Computed values

## InGaZnO4 with an amorphous structure, Zn atom (bonded to 4 O; 3.62 Å from the defect) at interstitial H (charge -1; as a hydroxyl; nearest metals Zn at 2.5 Å, Ga at 2.6 Å, Ga at 2.6 Å, Zn at 2.7 Å and In at 3.0 Å)
LAK on r2SCAN geometries results
remark: such values missed their lab check; a learned potential made the glass; it may ionize in a larger cell; metals trap two of the electrons, and in HSE06 such forms are almost never as stable as charge +1; includes a lasting rearrangement of the glass; the sign means little, as η is near 1
⁶⁷Zn NQCC (C_Q): 21.9 MHz